Simulation summary

PBEsol on HSE06 geometries gives Ca on Hf's site next to interstitial Cu in monoclinic HfO2 (P21/c) (charge 0, spin 1/2, about C1 symmetry, nucleus: Hf with 7 O at 2.00 to 2.27 Å, 3.74 Å from the atom with the most spin) (remark: hardly checked against measurements for such a metal; the isotropic part lacks core polarization) an isotropic ¹⁷⁷Hf hyperfine coupling a of 4.61 MHz and an axial ¹⁷⁷Hf hyperfine coupling b (A∥ = a + 2b) of 1.05 MHz.